| Crystal | Symmetry | System | Theory | Remark | Result |
|---|---|---|---|---|---|
| Fe2Pt | Fd-3m | Co substituting for Pt, 1 in 8 | PBEsol | - | density of states within about 0.4 eV of the Fermi level 0.896 states/eV per atom; spin polarisation near the Fermi level -1.45 %; net spin moment of the cell 39.81 μB; largest spin moment on one atom 2.238 μB |
| Cu2SiTe3 | Cm | neutral Cu-on-Si antisite, 30 atoms per supercell | PBEsol | - | density of states within about 0.4 eV of the Fermi level 0.330 states/eV per atom |
| Al8CaSr3 | Cm | neutral Al-site vacancy (site 2 of 4), 36 atoms per supercell | HSE06 | - | density of states within about 0.4 eV of the Fermi level 0.425 states/eV per atom |
| Hf3TiC2S2 | P3m1 | - | PBEsol | - | density of states within about 0.4 eV of the Fermi level 0.229 states/eV per atom |
| Ni3Co3Si4 | Pmm2 | Pd-on-Ni substitution (next to 2 Co, 3 Ni and 6 Si), 1/12 substitution | r²SCAN | - | density of states within about 0.4 eV of the Fermi level 0.537 states/eV per atom; spin polarisation near the Fermi level -22.34 %; net spin moment of the cell 12.09 μB; largest spin moment on one atom 1.396 μB |
| Co2Ir4MoTa | Pm | - | MGGAC | - | density of states within about 0.4 eV of the Fermi level 0.673 states/eV per atom |
| Ca3Cu4 | R-3 | Fe substituting for Cu (site 1 of 3), 1 in 16 | r²SCAN | - | density of states within about 0.4 eV of the Fermi level 0.434 states/eV per atom; spin polarisation near the Fermi level -2.90 %; net spin moment of the cell 2.071 μB; largest spin moment on one atom 2.801 μB |
| Ta2HfC2 | Immm | - | PBEsol | - | density of states within about 0.4 eV of the Fermi level 0.316 states/eV per atom |
| ZrTiCo2Ge2 | Pmn21 | - | PBEsol | - | density of states within about 0.4 eV of the Fermi level 0.763 states/eV per atom; energy of mixing from ZrCoGe and TiCoGe in the Pnma structure 16.72 meV/atom |
| Cr2Ba3O8 | R-3m | Fe-on-Cr substitution, 1/4 substitution | r²SCAN | - | density of states within about 0.4 eV of the Fermi level 0.320 states/eV per atom; spin polarisation near the Fermi level 99.86 %; net spin moment of the cell 6.001 μB; largest spin moment on one atom 2.932 μB |
| CsCl-type RuSi | - | Ag-on-Ru substitution, 1/16 substitution | BEEF-vdW | - | density of states within about 0.4 eV of the Fermi level 0.280 states/eV per atom |
| NiRhMg4 | I422 | - | LDA | - | density of states within about 0.4 eV of the Fermi level 0.457 states/eV per atom |
| antiperovskite InLa3O | - | - | HISS | - | density of states within about 0.4 eV of the Fermi level 0.505 states/eV per atom |
| TiIrGa5 | P4/mmm | Hg substituting for Ga (11-fold site), 1 in 20 | HSE06 | doubtful: the cells may differ in a second way, such as a distortion that only some of them made, so their differences needn't come from the stated change | density of states within about 0.4 eV of the Fermi level 0.234 states/eV per atom |
| Si6C | R3m | neutral Si-on-C antisite (site 1 of 2), 42 atoms per supercell | GFN1-xTB (tight binding) | - | density of states within about 0.4 eV of the Fermi level 0.111 states/eV per atom |
| PbSn3Zn2Rh8Fe2 | I4/mmm | - | BEEF-vdW | - | density of states within about 0.4 eV of the Fermi level 0.630 states/eV per atom; spin polarisation near the Fermi level -52.89 %; largest spin moment on one atom 3.084 μB |